gas-phase reaction [SnCl2]2 → 2 SnCl2 by a collision-limit estimate on CCSD(T)//PBE0-D3(BJ) (remark: not checked against measurements) -> log10 of the upper limit to the high-pressure-limit rate constant (s⁻¹) at 200 °C 6.6, log10 of the upper limit to the high-pressure-limit rate constant (s⁻¹) at 300 °C 8.6, log10 of the upper limit to the high-pressure-limit rate constant (s⁻¹) at 400 °C 10.1